With HSE06, we obtain for trigonal Pt7Ni2 (P-31m, #162) (P = 2.5 GPa) a cell volume per atom of 14.5 Å³ per atom. With PBE0+SOC, we obtain for rhombohedral Ga7Sb5As2 (R3m, #160) (P = 4 GPa) a cell volume per atom of 25.5 Å³ per atom.